Relaxed structures from a DFT study of a neutral Te atom on As's site in clean GaAs(001)-β2(2×4)

They can include metastable forms and reference structures, such as a clean host or a free molecule. Learned potentials proposed many of the starting structures, and made any amorphous part.

A slab (As87Ga76H24Te, net moment 1 μB), relaxed in r2SCAN+rVV10 with the first 56 atoms held:
188
Lattice="15.9741 0 0 0 15.9741 0 0 0 27.5" pbc="T T F"
H 0.833 0 6
H 3.16 0 6
H 7.154 0 6
H 8.82 0 6
H 11.147 0 6
H 15.141 0 6
H 3.16 3.994 6
H 4.827 3.994 6
H 7.154 3.994 6
H 11.147 3.994 6
H 12.814 3.994 6
H 15.141 3.994 6
H 0.833 7.987 6
H 3.16 7.987 6
H 7.154 7.987 6
H 8.82 7.987 6
H 11.147 7.987 6
H 15.141 7.987 6
H 3.16 11.981 6
H 4.827 11.981 6
H 7.154 11.981 6
H 11.147 11.981 6
H 12.814 11.981 6
H 15.141 11.981 6
As 1.997 0 6.994
As 5.99 0 6.994
As 9.984 0 6.994
As 13.977 0 6.994
As 1.997 3.994 6.994
As 5.99 3.994 6.994
As 9.984 3.994 6.994
As 13.977 3.994 6.994
As 1.997 7.987 6.994
As 5.99 7.987 6.994
As 9.984 7.987 6.994
As 13.977 7.987 6.994
As 1.997 11.981 6.994
As 5.99 11.981 6.994
As 9.984 11.981 6.994
As 13.977 11.981 6.994
Ga 1.997 1.997 8.406
Ga 5.99 1.997 8.406
Ga 9.984 1.997 8.406
Ga 13.977 1.997 8.406
Ga 1.997 5.99 8.406
Ga 5.99 5.99 8.406
Ga 9.984 5.99 8.406
Ga 13.977 5.99 8.406
Ga 1.997 9.984 8.406
Ga 5.99 9.984 8.406
Ga 9.984 9.984 8.406
Ga 13.977 9.984 8.406
Ga 1.997 13.977 8.406
Ga 5.99 13.977 8.406
Ga 9.984 13.977 8.406
Ga 13.977 13.977 8.406
As 0.019 2.024 9.824
As 4.009 1.959 9.831
As 8.014 2.026 9.833
As 12 1.954 9.825
As 0.02 5.963 9.814
As 4.013 6.024 9.805
As 8.004 5.954 9.811
As 12.002 6.026 9.808
As 4.008 9.942 9.83
As 12.001 9.938 9.824
As 0.02 10.006 9.825
As 8.013 10.009 9.828
As 0.02 13.954 9.813
As 4.012 14.03 9.802
As 8.004 13.95 9.809
As 12.001 14.033 9.807
Ga 0.098 4 11.25
Ga 4.039 4.007 11.197
Ga 12.039 3.997 11.186
Ga 0.047 7.977 11.228
Ga 8.051 7.97 11.208
Ga 0.099 11.987 11.241
Ga 4.019 12.006 11.168
Ga 8.103 11.991 11.241
Ga 12.055 11.998 11.159
Ga 0.047 15.971 11.225
Ga 8.049 15.961 11.221
Ga 8.105 4.005 11.266
Ga 4.077 7.962 11.272
Ga 12.109 7.968 11.276
Ga 4.089 15.964 11.284
Ga 12.091 15.972 11.293
As 6.056 3.993 12.601
As 14.039 4.016 12.6
As 10.062 7.912 12.638
As 2.074 12.016 12.646
As 6.043 12.011 12.564
As 10.103 12.041 12.623
As 14.042 11.998 12.592
As 6.083 -0.001 12.681
As 2.075 4.028 12.652
As 10.096 4.023 12.658
As 2.057 7.952 12.661
As 6.078 7.952 12.667
As 14.073 7.963 12.713
As 2.057 15.949 12.658
As 10.049 15.943 12.66
As 14.072 15.962 12.707
Ga 5.905 10.017 13.933
Ga 10.206 9.988 13.876
Ga 2.098 2.016 14.009
Ga 10.033 2.007 14.017
Ga 14.046 2.05 14.04
Ga 2.08 10 13.997
Ga 14.066 10.03 14.031
Ga 6.068 2.027 14.058
Ga 6.065 5.941 14.076
Ga 14.043 5.936 14.122
Ga 2 5.971 14.148
Ga 6.052 13.95 14.052
Ga 14.058 13.929 14.095
Ga 1.999 13.967 14.133
Ga 10.141 13.969 14.149
Ga 10.15 5.956 14.174
As 12.012 2.041 15.392
As 0.117 2.053 15.382
As 0.119 10.036 15.386
As 12.044 10.014 15.403
As 4.07 2.056 15.453
As 8.061 2.063 15.455
As 4.062 5.93 15.473
As 8.077 5.879 15.478
As 4.036 10.034 15.465
Te 8.071 10.026 15.472
As 4.058 13.936 15.461
As 8.064 13.94 15.457
As 0.004 5.954 15.622
As 0.007 13.948 15.611
As 12.136 13.954 15.611
As 12.132 5.951 15.653
Ga 4.057 0.013 16.764
Ga 8.081 0.021 16.756
Ga 12.299 0.124 16.847
Ga 15.808 0.128 16.834
Ga 4.059 7.976 16.77
Ga 15.807 8.11 16.841
Ga 12.255 8.102 16.892
Ga 12.154 3.848 17.048
Ga 15.887 3.871 17.009
Ga 4.13 3.989 16.997
Ga 8.048 3.966 17.039
Ga 8.128 7.781 16.958
Ga 12.212 11.877 16.988
Ga 15.894 11.869 16.994
Ga 4.111 11.997 16.971
Ga 8.014 12.153 17.126
As 1.966 0.024 18.106
As 6.069 0.015 18.096
As 10.167 0.005 18.105
As 1.967 7.999 18.107
As 6.05 7.986 18.136
As 10.197 7.933 18.232
As 2.077 3.993 18.414
As 2.079 11.976 18.412
As 14.059 0.701 18.451
As 14.048 3.226 18.516
As 6.071 4.005 18.542
As 10.052 4.021 18.472
As 14.057 8.703 18.451
As 14.049 11.231 18.502
As 10.085 11.981 18.466
As 6.026 11.991 18.561
Ga 2.676 1.869 19.484
Ga 9.474 1.875 19.45
Ga 2.637 6.135 19.492
Ga 2.677 9.843 19.482
Ga 9.433 9.829 19.498
Ga 2.662 14.13 19.458
Ga 9.486 14.139 19.492
Ga 6.071 1.797 19.761
Ga 6.095 6.206 19.809
Ga 6.067 9.769 19.799
Ga 6.057 14.217 19.764
Ga 9.94 6.126 19.938
As 8.025 1.262 21.249
As 4.124 1.258 21.272
As 4.09 6.728 21.275
As 7.981 6.762 21.323
As 4.103 9.235 21.286
As 7.991 9.261 21.31
As 4.107 14.727 21.262
As 8.009 14.732 21.267

A slab (As87Ga76H24Te, net moment 1 μB), relaxed in r2SCAN+rVV10 with the first 56 atoms held:
188
Lattice="15.9741 0 0 0 15.9741 0 0 0 27.5" pbc="T T F"
H 0.833 0 6
H 3.16 0 6
H 7.154 0 6
H 8.82 0 6
H 11.147 0 6
H 15.141 0 6
H 3.16 3.994 6
H 4.827 3.994 6
H 7.154 3.994 6
H 11.147 3.994 6
H 12.814 3.994 6
H 15.141 3.994 6
H 0.833 7.987 6
H 3.16 7.987 6
H 7.154 7.987 6
H 8.82 7.987 6
H 11.147 7.987 6
H 15.141 7.987 6
H 3.16 11.981 6
H 4.827 11.981 6
H 7.154 11.981 6
H 11.147 11.981 6
H 12.814 11.981 6
H 15.141 11.981 6
As 1.997 0 6.994
As 5.99 0 6.994
As 9.984 0 6.994
As 13.977 0 6.994
As 1.997 3.994 6.994
As 5.99 3.994 6.994
As 9.984 3.994 6.994
As 13.977 3.994 6.994
As 1.997 7.987 6.994
As 5.99 7.987 6.994
As 9.984 7.987 6.994
As 13.977 7.987 6.994
As 1.997 11.981 6.994
As 5.99 11.981 6.994
As 9.984 11.981 6.994
As 13.977 11.981 6.994
Ga 1.997 1.997 8.406
Ga 5.99 1.997 8.406
Ga 9.984 1.997 8.406
Ga 13.977 1.997 8.406
Ga 1.997 5.99 8.406
Ga 5.99 5.99 8.406
Ga 9.984 5.99 8.406
Ga 13.977 5.99 8.406
Ga 1.997 9.984 8.406
Ga 5.99 9.984 8.406
Ga 9.984 9.984 8.406
Ga 13.977 9.984 8.406
Ga 1.997 13.977 8.406
Ga 5.99 13.977 8.406
Ga 9.984 13.977 8.406
Ga 13.977 13.977 8.406
As 0.021 2.018 9.82
As 4.008 1.959 9.83
As 8.011 2.018 9.825
As 12.002 1.952 9.825
As 0.02 5.964 9.814
As 4.015 6.032 9.811
As 8.005 5.959 9.81
As 11.999 6.037 9.811
As 4.008 9.941 9.83
As 12.001 9.941 9.824
As 0.021 10.012 9.82
As 8.011 10.017 9.825
As 8.005 13.947 9.809
As 0.02 13.953 9.813
As 4.014 14.019 9.807
As 12 14.024 9.813
Ga 0.114 3.993 11.237
Ga 4.039 4.009 11.192
Ga 8.087 3.997 11.246
Ga 12.037 4.004 11.17
Ga 0.063 7.986 11.216
Ga 8.031 7.979 11.206
Ga 0.105 11.988 11.243
Ga 4.04 11.994 11.184
Ga 12.038 11.989 11.178
Ga 0.051 15.968 11.227
Ga 8.047 15.957 11.219
Ga 4.093 7.972 11.286
Ga 12.09 7.979 11.283
Ga 8.1 11.995 11.255
Ga 4.093 15.961 11.278
Ga 12.089 15.968 11.293
As 6.052 3.992 12.598
As 10.086 3.993 12.633
As 14.046 3.989 12.581
As 10.04 7.984 12.64
As 2.08 12.011 12.643
As 6.053 11.978 12.588
As 10.093 12.011 12.645
As 14.043 11.998 12.587
As 2.077 4.029 12.655
As 2.06 7.954 12.664
As 6.083 7.98 12.689
As 14.079 7.994 12.693
As 2.062 15.947 12.654
As 10.049 15.943 12.658
As 6.083 15.968 12.678
As 14.071 15.961 12.707
Ga 2.107 2.012 14.006
Ga 6.068 2.023 14.049
Ga 10.019 1.996 14.028
Ga 14.194 5.944 14.02
Ga 9.957 5.972 14.035
Ga 2.105 10.001 14.003
Ga 6.068 10.018 14.049
Ga 10.017 10.012 14.021
Ga 14.063 10.046 14.045
Ga 6.068 13.937 14.04
Ga 14.059 2.039 14.051
Ga 6.055 5.95 14.058
Ga 14.059 13.925 14.094
Ga 2.017 13.962 14.126
Ga 10.12 13.958 14.133
Ga 2.019 5.974 14.153
As 0.127 2.043 15.386
As 12.014 2.006 15.393
As 0.127 10.045 15.385
As 4.072 10.03 15.446
As 12.015 10.062 15.379
As 4.075 2.051 15.451
As 8.054 2.056 15.46
As 4.068 5.937 15.479
As 8.033 5.921 15.503
As 8.056 10.032 15.459
As 4.07 13.925 15.453
As 8.065 13.909 15.457
As 0.025 5.958 15.649
As 0.019 13.942 15.594
As 12.127 13.945 15.593
Te 12.114 5.957 15.688
Ga 8.083 15.967 16.746
Ga 4.066 0.001 16.752
Ga 12.298 0.082 16.845
Ga 15.828 0.105 16.827
Ga 4.066 7.992 16.773
Ga 8.099 7.99 16.791
Ga 15.806 8.138 16.856
Ga 15.897 3.846 17.022
Ga 4.136 3.987 16.99
Ga 8.042 3.971 17.028
Ga 12.215 8.334 17.046
Ga 12.205 11.894 16.994
Ga 15.914 11.881 16.992
Ga 4.126 11.977 16.96
Ga 8.018 11.973 16.978
Ga 12.12 3.637 17.21
As 1.978 0.013 18.099
As 6.074 0.003 18.087
As 1.967 7.997 18.108
As 6.074 7.99 18.106
As 10.166 15.96 18.104
As 10.116 7.949 18.206
As 2.086 3.986 18.415
As 2.091 11.969 18.401
As 10.056 11.958 18.414
As 14.074 0.628 18.45
As 6.076 3.997 18.542
As 10.014 3.998 18.518
As 14.1 8.778 18.518
As 14.066 11.301 18.51
As 6.063 11.97 18.509
As 14.095 3.146 18.58
Ga 9.453 1.83 19.47
Ga 2.682 1.856 19.481
Ga 2.645 6.135 19.487
Ga 2.678 9.841 19.483
Ga 9.418 9.845 19.504
Ga 2.667 14.116 19.45
Ga 9.467 14.096 19.452
Ga 6.064 14.179 19.728
Ga 6.075 1.778 19.756
Ga 6.122 6.217 19.778
Ga 6.061 9.772 19.768
Ga 9.958 6.161 19.948
As 4.121 14.704 21.244
As 8.006 14.682 21.243
As 4.129 1.237 21.266
As 8.013 1.212 21.262
As 4.117 6.726 21.254
As 7.983 6.775 21.322
As 4.112 9.234 21.276
As 7.974 9.275 21.312

A slab (As87Ga76H24Te, net moment 1 μB), relaxed in r2SCAN+rVV10 with the first 56 atoms held:
188
Lattice="15.9741 0 0 0 15.9741 0 0 0 27.5" pbc="T T F"
H 0.833 0 6
H 3.16 0 6
H 7.154 0 6
H 8.82 0 6
H 11.147 0 6
H 15.141 0 6
H 3.16 3.994 6
H 4.827 3.994 6
H 7.154 3.994 6
H 11.147 3.994 6
H 12.814 3.994 6
H 15.141 3.994 6
H 0.833 7.987 6
H 3.16 7.987 6
H 7.154 7.987 6
H 8.82 7.987 6
H 11.147 7.987 6
H 15.141 7.987 6
H 3.16 11.981 6
H 4.827 11.981 6
H 7.154 11.981 6
H 11.147 11.981 6
H 12.814 11.981 6
H 15.141 11.981 6
As 1.997 0 6.994
As 5.99 0 6.994
As 9.984 0 6.994
As 13.977 0 6.994
As 1.997 3.994 6.994
As 5.99 3.994 6.994
As 9.984 3.994 6.994
As 13.977 3.994 6.994
As 1.997 7.987 6.994
As 5.99 7.987 6.994
As 9.984 7.987 6.994
As 13.977 7.987 6.994
As 1.997 11.981 6.994
As 5.99 11.981 6.994
As 9.984 11.981 6.994
As 13.977 11.981 6.994
Ga 1.997 1.997 8.406
Ga 5.99 1.997 8.406
Ga 9.984 1.997 8.406
Ga 13.977 1.997 8.406
Ga 1.997 5.99 8.406
Ga 5.99 5.99 8.406
Ga 9.984 5.99 8.406
Ga 13.977 5.99 8.406
Ga 1.997 9.984 8.406
Ga 5.99 9.984 8.406
Ga 9.984 9.984 8.406
Ga 13.977 9.984 8.406
Ga 1.997 13.977 8.406
Ga 5.99 13.977 8.406
Ga 9.984 13.977 8.406
Ga 13.977 13.977 8.406
As 12.001 1.949 9.826
As 0.019 2.017 9.825
As 4.008 1.954 9.83
As 8.015 2.02 9.832
As 8.002 5.948 9.802
As 0.022 5.955 9.808
As 4.014 6.03 9.807
As 12 6.032 9.813
As 4.008 9.946 9.83
As 12.001 9.942 9.822
As 0.019 10.012 9.824
As 8.014 10.014 9.83
As 0.022 13.961 9.809
As 4.015 14.021 9.81
As 8.002 13.957 9.805
As 12 14.027 9.815
Ga 0.103 3.993 11.246
Ga 4.039 4.006 11.186
Ga 12.039 3.996 11.18
Ga 0.067 7.972 11.206
Ga 8.027 7.961 11.195
Ga 0.117 12 11.234
Ga 4.041 11.999 11.189
Ga 8.086 12.008 11.244
Ga 12.035 11.986 11.171
Ga 0.049 15.967 11.237
Ga 8.05 15.959 11.229
Ga 8.1 4.002 11.257
Ga 4.092 7.972 11.276
Ga 12.089 7.984 11.277
Ga 4.095 15.96 11.288
Ga 12.088 15.968 11.301
As 2.078 4.023 12.646
As 6.053 3.986 12.588
As 10.094 4.019 12.648
As 14.042 4.003 12.592
As 10.035 7.925 12.629
As 6.052 11.984 12.598
As 10.083 12.049 12.635
As 14.048 12.036 12.579
As 14.082 7.94 12.682
As 2.062 7.957 12.655
As 6.08 7.981 12.677
As 2.08 12.02 12.652
As 2.061 15.942 12.663
As 10.052 15.938 12.672
As 6.086 15.968 12.691
As 14.069 15.95 12.719
Ga 9.847 9.996 13.879
Ga 14.225 10.03 13.914
Ga 2.101 2.012 14.008
Ga 10.026 2.011 14.016
Ga 14.048 2.041 14.044
Ga 6.063 5.947 14.035
Ga 2.126 10.002 13.997
Ga 6.052 10.013 14.043
Ga 6.072 2.029 14.056
Ga 14.07 5.923 14.107
Ga 2.014 5.972 14.132
Ga 10.111 5.96 14.143
Ga 6.074 13.94 14.063
Ga 14.048 13.934 14.143
Ga 2.015 13.965 14.15
Ga 10.119 13.97 14.182
As 0.119 2.048 15.381
As 4.071 2.043 15.448
As 12.009 2.025 15.386
As 0.161 10.039 15.4
Te 12.004 10.036 15.388
As 8.061 2.036 15.46
As 4.069 5.937 15.455
As 8.057 5.914 15.458
As 4.074 10.043 15.456
As 8.026 10.055 15.47
As 4.072 13.929 15.473
As 8.063 13.917 15.492
As 0.018 5.948 15.613
As 12.13 5.92 15.601
As 0.014 13.953 15.628
As 12.124 13.978 15.662
Ga 8.078 7.975 16.732
Ga 4.067 0.006 16.776
Ga 4.068 7.989 16.751
Ga 15.835 8.097 16.831
Ga 8.104 15.967 16.805
Ga 15.806 0.136 16.854
Ga 12.234 0.158 16.916
Ga 12.2 3.847 17
Ga 15.898 3.867 17.004
Ga 4.122 3.988 16.963
Ga 8.015 3.974 16.978
Ga 12.313 7.942 16.984
Ga 15.915 11.877 17.011
Ga 4.141 11.988 16.989
Ga 8.045 11.999 17.032
Ga 12.154 12.007 17.214
As 1.969 0.015 18.107
As 6.073 0.008 18.109
As 1.982 8.004 18.104
As 6.077 7.997 18.087
As 10.143 7.973 18.124
As 10.141 15.931 18.18
As 2.085 3.979 18.404
As 10.052 3.966 18.413
As 2.093 11.982 18.417
As 14.055 0.721 18.465
As 14.052 3.246 18.514
As 6.061 3.985 18.511
As 14.101 8.689 18.474
As 14.087 11.214 18.541
As 6.078 11.996 18.543
As 10.014 12.033 18.525
Ga 9.433 1.838 19.486
Ga 2.68 1.853 19.488
Ga 2.664 6.125 19.45
Ga 9.458 6.094 19.468
Ga 2.68 9.852 19.484
Ga 9.477 9.855 19.47
Ga 2.643 14.133 19.493
Ga 6.067 6.195 19.725
Ga 6.062 1.786 19.772
Ga 6.079 9.779 19.75
Ga 6.118 14.215 19.787
Ga 9.931 14.181 19.936
As 4.123 6.721 21.237
As 8.003 6.714 21.249
As 8.022 9.221 21.249
As 4.113 1.251 21.284
As 7.985 1.299 21.302
As 4.135 9.229 21.259
As 4.113 14.717 21.263
As 7.979 14.774 21.332

A slab (As87Ga76H24Te, net moment 1 μB), relaxed in r2SCAN+rVV10 with the first 56 atoms held:
188
Lattice="15.9741 0 0 0 15.9741 0 0 0 27.5" pbc="T T F"
H 0.833 0 6
H 3.16 0 6
H 7.154 0 6
H 8.82 0 6
H 11.147 0 6
H 15.141 0 6
H 3.16 3.994 6
H 4.827 3.994 6
H 7.154 3.994 6
H 11.147 3.994 6
H 12.814 3.994 6
H 15.141 3.994 6
H 0.833 7.987 6
H 3.16 7.987 6
H 7.154 7.987 6
H 8.82 7.987 6
H 11.147 7.987 6
H 15.141 7.987 6
H 3.16 11.981 6
H 4.827 11.981 6
H 7.154 11.981 6
H 11.147 11.981 6
H 12.814 11.981 6
H 15.141 11.981 6
As 1.997 0 6.994
As 5.99 0 6.994
As 9.984 0 6.994
As 13.977 0 6.994
As 1.997 3.994 6.994
As 5.99 3.994 6.994
As 9.984 3.994 6.994
As 13.977 3.994 6.994
As 1.997 7.987 6.994
As 5.99 7.987 6.994
As 9.984 7.987 6.994
As 13.977 7.987 6.994
As 1.997 11.981 6.994
As 5.99 11.981 6.994
As 9.984 11.981 6.994
As 13.977 11.981 6.994
Ga 1.997 1.997 8.406
Ga 5.99 1.997 8.406
Ga 9.984 1.997 8.406
Ga 13.977 1.997 8.406
Ga 1.997 5.99 8.406
Ga 5.99 5.99 8.406
Ga 9.984 5.99 8.406
Ga 13.977 5.99 8.406
Ga 1.997 9.984 8.406
Ga 5.99 9.984 8.406
Ga 9.984 9.984 8.406
Ga 13.977 9.984 8.406
Ga 1.997 13.977 8.406
Ga 5.99 13.977 8.406
Ga 9.984 13.977 8.406
Ga 13.977 13.977 8.406
As 0.019 2.019 9.825
As 4.007 1.957 9.828
As 8.015 2.024 9.83
As 12.001 1.952 9.825
As 0.022 5.957 9.809
As 4.015 6.033 9.809
As 8.002 5.952 9.804
As 11.999 6.034 9.814
As 4.008 9.944 9.83
As 12.001 9.939 9.822
As 0.02 10.008 9.824
As 8.014 10.012 9.83
As 0.021 13.957 9.809
As 4.015 14.019 9.809
As 8.002 13.954 9.804
As 12 14.025 9.815
Ga 0.103 3.996 11.246
Ga 4.038 4.008 11.186
Ga 12.038 3.999 11.181
Ga 0.066 7.971 11.213
Ga 8.03 7.962 11.203
Ga 0.116 11.993 11.234
Ga 4.041 11.996 11.189
Ga 8.086 12.004 11.243
Ga 12.035 11.984 11.17
Ga 0.05 15.966 11.231
Ga 8.047 15.961 11.22
Ga 8.1 4.004 11.257
Ga 4.095 7.974 11.284
Ga 12.088 7.984 11.283
Ga 4.092 15.962 11.281
Ga 12.09 15.969 11.295
As 2.078 4.026 12.647
As 6.053 3.995 12.589
As 10.094 4.026 12.648
As 14.042 4.013 12.592
As 10.037 7.926 12.639
As 6.053 11.981 12.597
As 10.083 12.041 12.633
As 14.048 12.024 12.577
As 14.08 7.94 12.689
As 2.063 7.953 12.66
As 6.084 7.985 12.688
As 2.08 12.013 12.651
As 2.061 15.939 12.659
As 10.05 15.939 12.661
As 6.082 15.972 12.679
As 14.071 15.951 12.711
Ga 9.86 9.997 13.896
Ga 14.215 10.027 13.931
Ga 2.1 2.01 13.999
Ga 6.065 2.031 14.042
Ga 10.028 2.011 14.001
Ga 14.055 2.045 14.031
Ga 6.07 5.95 14.049
Ga 2.123 9.998 14.004
Ga 6.069 13.945 14.048
Ga 14.063 5.926 14.12
Ga 2.014 5.97 14.141
Ga 6.057 10.018 14.057
Ga 14.059 13.93 14.126
Ga 2.016 13.959 14.144
Ga 10.11 5.96 14.157
Ga 10.11 13.97 14.163
As 0.121 2.047 15.377
As 4.069 2.043 15.44
As 12.013 2.033 15.37
As 8.059 2.059 15.442
As 0.159 10.033 15.407
Te 12.003 10.023 15.419
As 4.071 5.937 15.463
As 8.06 5.936 15.476
As 4.074 10.031 15.461
As 8.033 10.046 15.483
As 4.073 13.917 15.467
As 8.057 13.91 15.475
As 0.015 5.95 15.621
As 12.126 5.929 15.618
As 0.016 13.943 15.622
As 12.125 13.964 15.63
Ga 8.078 0.007 16.745
Ga 4.061 0 16.754
Ga 12.29 0.139 16.847
Ga 15.814 0.128 16.838
Ga 4.073 7.983 16.772
Ga 8.105 7.988 16.791
Ga 15.822 8.097 16.849
Ga 12.197 3.846 16.996
Ga 15.899 3.865 17.002
Ga 4.122 3.983 16.964
Ga 8.016 3.987 16.979
Ga 15.908 11.872 17.016
Ga 4.142 11.974 16.988
Ga 8.046 11.986 17.027
Ga 12.254 7.927 17.054
Ga 12.153 12.03 17.217
As 1.971 0.012 18.101
As 6.07 -0.001 18.087
As 10.16 0.038 18.101
As 1.978 8.004 18.109
As 6.08 7.989 18.106
As 10.12 8.06 18.21
As 14.057 0.707 18.446
As 2.085 3.978 18.405
As 10.053 3.989 18.414
As 2.095 11.958 18.414
As 14.05 3.231 18.507
As 6.061 3.982 18.511
As 14.091 8.694 18.491
As 10.014 11.939 18.525
As 6.08 11.954 18.541
As 14.079 11.221 18.55
Ga 9.477 14.133 19.437
Ga 2.683 1.853 19.48
Ga 9.448 1.871 19.48
Ga 2.663 6.127 19.457
Ga 9.443 6.13 19.472
Ga 2.676 9.835 19.515
Ga 2.666 14.113 19.451
Ga 6.065 1.779 19.746
Ga 6.077 14.179 19.738
Ga 6.066 6.189 19.75
Ga 6.127 9.742 19.797
Ga 9.947 9.809 19.977
As 4.123 14.705 21.241
As 8.024 14.725 21.236
As 4.129 1.238 21.266
As 8 1.256 21.265
As 4.111 6.709 21.254
As 7.989 6.673 21.286
As 4.131 9.217 21.28
As 7.98 9.171 21.344

A slab (As87Ga76H24Te, net moment 1 μB), relaxed in r2SCAN+rVV10 with the first 56 atoms held:
188
Lattice="15.9741 0 0 0 15.9741 0 0 0 27.5" pbc="T T F"
H 0.833 0 6
H 3.16 0 6
H 7.154 0 6
H 8.82 0 6
H 11.147 0 6
H 15.141 0 6
H 3.16 3.994 6
H 4.827 3.994 6
H 7.154 3.994 6
H 11.147 3.994 6
H 12.814 3.994 6
H 15.141 3.994 6
H 0.833 7.987 6
H 3.16 7.987 6
H 7.154 7.987 6
H 8.82 7.987 6
H 11.147 7.987 6
H 15.141 7.987 6
H 3.16 11.981 6
H 4.827 11.981 6
H 7.154 11.981 6
H 11.147 11.981 6
H 12.814 11.981 6
H 15.141 11.981 6
As 1.997 0 6.994
As 5.99 0 6.994
As 9.984 0 6.994
As 13.977 0 6.994
As 1.997 3.994 6.994
As 5.99 3.994 6.994
As 9.984 3.994 6.994
As 13.977 3.994 6.994
As 1.997 7.987 6.994
As 5.99 7.987 6.994
As 9.984 7.987 6.994
As 13.977 7.987 6.994
As 1.997 11.981 6.994
As 5.99 11.981 6.994
As 9.984 11.981 6.994
As 13.977 11.981 6.994
Ga 1.997 1.997 8.406
Ga 5.99 1.997 8.406
Ga 9.984 1.997 8.406
Ga 13.977 1.997 8.406
Ga 1.997 5.99 8.406
Ga 5.99 5.99 8.406
Ga 9.984 5.99 8.406
Ga 13.977 5.99 8.406
Ga 1.997 9.984 8.406
Ga 5.99 9.984 8.406
Ga 9.984 9.984 8.406
Ga 13.977 9.984 8.406
Ga 1.997 13.977 8.406
Ga 5.99 13.977 8.406
Ga 9.984 13.977 8.406
Ga 13.977 13.977 8.406
As 4.008 1.949 9.831
As 12 1.948 9.825
As 0.02 2.016 9.824
As 8.013 2.018 9.832
As 8.008 5.928 9.802
As 0.02 5.963 9.816
As 4.011 5.999 9.801
As 11.999 6.037 9.816
As 12.001 9.944 9.828
As 0.02 10.011 9.827
As 4.004 9.978 9.824
As 8.017 10.042 9.827
As 8.003 13.95 9.811
As 0.02 13.953 9.814
As 4.016 14.024 9.811
As 11.999 14.026 9.814
Ga 8.221 7.97 11.108
Ga 0.095 3.993 11.245
Ga 4.02 3.986 11.207
Ga 12.045 3.995 11.176
Ga 0.025 7.981 11.226
Ga 3.922 7.974 11.187
Ga 4.018 12.019 11.216
Ga 12.047 11.995 11.184
Ga 0.049 15.965 11.238
Ga 8.049 15.956 11.234
Ga 8.117 3.986 11.273
Ga 12.114 7.985 11.29
Ga 0.096 11.991 11.252
Ga 8.115 12.016 11.28
Ga 4.084 15.958 11.3
Ga 12.093 15.966 11.3
As 6.054 3.943 12.588
As 14.039 4.004 12.595
As 6.052 12.027 12.598
As 14.042 12.008 12.605
As 2.066 4.011 12.656
As 10.105 4.014 12.654
As 2.016 7.958 12.684
Te 6.089 7.982 12.713
As 10.086 7.96 12.679
As 14.071 7.973 12.721
As 2.064 12.029 12.667
As 10.104 12.029 12.66
As 2.056 15.937 12.673
As 10.051 15.939 12.668
As 6.081 15.966 12.695
As 14.072 15.951 12.717
Ga 2.098 2.002 14.027
Ga 10.034 2.003 14.021
Ga 14.057 2.039 14.045
Ga 2.088 10.017 14.019
Ga 10.039 10.021 14.012
Ga 14.056 10.043 14.045
Ga 6.055 2.001 14.083
Ga 14.051 5.93 14.104
Ga 1.992 5.951 14.145
Ga 10.137 5.954 14.143
Ga 14.068 13.929 14.134
Ga 6.053 13.965 14.094
Ga 6.06 5.753 14.189
Ga 6.053 10.214 14.205
Ga 1.996 13.969 14.184
Ga 10.129 13.969 14.17
As 0.117 2.039 15.394
As 12.015 2.028 15.39
As 0.115 10.046 15.397
As 12.014 10.026 15.391
As 4.062 2.021 15.476
As 8.064 2.049 15.463
As 4.032 5.916 15.504
As 8.095 5.913 15.5
As 4.03 10.063 15.503
As 8.091 10.07 15.493
As 4.056 13.923 15.504
As 8.066 13.92 15.488
As -0.001 5.948 15.615
As 12.127 5.957 15.619
As 12.131 13.951 15.633
As 0.006 13.946 15.659
Ga 8.069 0.003 16.788
Ga 4.052 7.99 16.777
Ga 8.065 7.993 16.769
Ga 12.295 8.106 16.849
Ga 15.814 8.106 16.832
Ga 4.021 15.96 16.832
Ga 12.303 0.123 16.87
Ga 15.868 0.139 16.898
Ga 12.213 3.864 16.997
Ga 15.905 3.867 17.006
Ga 4.1 3.956 17.008
Ga 8.024 3.966 17.015
Ga 12.217 11.859 17.01
Ga 8.014 12.006 17.041
Ga 15.955 11.852 17.058
Ga 4.069 12.007 17.065
As 6.063 0.004 18.12
As 10.164 0.01 18.122
As 1.959 7.983 18.106
As 6.063 7.997 18.103
As 10.157 8.004 18.107
As 1.974 15.926 18.188
As 2.066 3.962 18.436
As 10.066 3.973 18.434
As 14.058 8.684 18.446
As 10.068 11.985 18.444
As 14.062 0.718 18.463
As 14.053 3.244 18.513
As 6.065 3.978 18.53
As 14.056 11.21 18.513
As 2.069 12.014 18.496
As 6.054 11.996 18.557
Ga 2.687 1.827 19.498
Ga 9.459 1.846 19.509
Ga 2.657 6.114 19.454
Ga 9.468 6.128 19.461
Ga 2.654 9.855 19.45
Ga 9.453 9.85 19.492
Ga 9.492 14.129 19.516
Ga 6.063 6.193 19.742
Ga 6.067 1.776 19.791
Ga 6.055 9.782 19.768
Ga 6.02 14.21 19.8
Ga 2.196 14.147 19.913
As 4.115 6.721 21.24
As 4.101 9.226 21.244
As 4.139 1.277 21.309
As 8.019 1.25 21.301
As 8.01 6.72 21.251
As 8.002 9.227 21.273
As 8.017 14.716 21.283
As 4.139 14.752 21.324
